According to r²SCAN, Ag$_5$CaO$_6$Sb (#163) has an electron density of states mass of 0.42 m_e, an effective density of conduction states at 300 K of 6.9e+18 per cm³, a distance to the next conduction band of 1.01 eV, a hole mass of 1.5 m_e, a hole density of states mass of 2.2 m_e and an effective density of valence states at 300 K of 8.1e+19 per cm³.